DFT results

compound, space group, system, theory, remark, result, experiment
BiSbSeTe2, P2/m, "two-dimensional structure, 3 ML", PBE+D3, -, computed minimum direct energy gap 0.392 eV, -
wurtzite AlN(10-10) slab, P63mc, slab thickness = 5.4 Å, DFT (PBE), -, surface energy γ 2.0 J/m2, -
NaAgCo2O4(010) slab, C2/m, slab thickness = 4.3 Å, DFT (PBE), -, surface energy γ 1.3 J/m2, -
Ga3BP4, P-43m, -, PET-MAD-S 1.6 (machine-learned potential), -, "Voigt–Reuss–Hill shear modulus 66.03 GPa; modulus of elasticity (Hill average) 160.9 GPa; ω_max(Γ) of the simulation cell 573.8 cm⁻¹; energy of mixing ΔE_mix (reference states: GaP and BP, both in space group F-43m) 137.6 meV per atom; ν (Hill average) 0.218; empirically estimated Vickers hardness 9.970 GPa", -
MoSeTe, P63mc, -, PET-OMAD-S+D3(BJ) (machine-learned potential), -, elastic constant C44 34.42 GPa; ν (Hill average) 0.254, -
BeCl2, P-3m1, "two-dimensional structure, 2 ML", rev-vdW-DF2, -, energy of cleavage 0.3 J/m2, -
Fe(111) slab, Fm-3m, slab thickness = 5.9 Å, DFT (PBE), doubtful: it includes the strain energy of another functional's geometry, surface energy γ 2.5 J/m2, Fe (Im-3m): mean surface energy = 1.95 J/m² (in ultra high vacuum or helium)
Ti2NP(11-20) slab, R-3m, slab thickness = 6.4 Å, DFT (PBE), -, DOS near E_F (about ±0.2 eV) 0.597 states/eV per atom, -
HfZrN2, P-6m2, "C substituting for N, 5.56% C", DFT (PBE), -, a 3.176 angstrom; lattice parameter c 5.476 angstrom; mean dopant–neighbour distance over the 6 closest atoms 2.283 angstrom; ΔV/V (per-atom volumes) 0.394 %, -
InGaN2(010) slab, Pmc21, slab thickness = 17.5 Å, PBE0@PBE, -, electron affinity χ 4.2 eV, -
V2SiN2S2, P-6m2, "Se substituting for N (3-fold site), under -2.4% of biaxial strain in the (0001) plane (on the ordered crystal's own axes), 1 in 8", PET-OMat-S+D3(BJ) (machine-learned potential), -, substitution energy E_sub 7.4 eV, -
In3GaTe4, Pm, "two-dimensional structure, 1 monolayer", PBE+D3(BJ), -, energy of cleavage 0.3 J/m2, -
Y3Sc2InN6, P3m1, -, DFT (PBEsol), -, a 3.333 angstrom; lattice parameter c 16.13 angstrom, -
CaHfO2F2(11-20) slab, R3m, slab thickness = 7.4 Å, DFT (PBEsol), -, electron affinity χ 1.5 eV, -
Mn3Si(110) slab, Fm-3m, slab thickness = 6.0 Å, r2SCAN meta-GGA, doubtful: it includes the strain energy of another functional's geometry, surface energy γ 2.0 J/m2, -
ZrTiSi4, P21/m, "scandium atom occupying a zirconium lattice site (Sc_Zr), on 1 of 4 sublattice sites", DFT (PBEsol), -, DOS near E_F (about ±0.4 eV) 0.246 states/eV per atom, -